Simulation summary

At the r2SCAN+rVV10 level, wurtzite GaN with Mg on 4.17% of the cation sites and Sn on 4.17% of the cation sites (stress-free, one quasi-random Ga44Mg2Sn2N48 cell) (remark: not checked against measurements) shows a longitudinal sound speed along c at open circuit of 8.02 km/s.
According to GGA-PBEsol, wurtzite Al0.75Sc0.25N with La on 8.33% of the cation sites ((0001) film at -2% biaxial strain, one quasi-random Al32Sc12La4N48 cell) (remark: not checked against measurements) has a longitudinal sound speed along c at open circuit of 8.33 km/s.
At the LDA level, wurtzite-type GaN with indium substituted on 16.7% of the cation sites ((0001) thin film under -1% biaxial strain, one quasirandom Ga₄₀In₈N₄₈ supercell) (remark: not checked against measurements) shows a longitudinal sound speed along c at open circuit of 7.75 km/s.
At the r2SCAN+rVV10 level, wurtzite GaN with Y on 33.3% of the cation sites ((0001) film at +3% biaxial strain, one quasi-random Ga32Y16N48 cell) (remark: not checked against measurements) shows a longitudinal sound speed along c at open circuit of 6.49 km/s.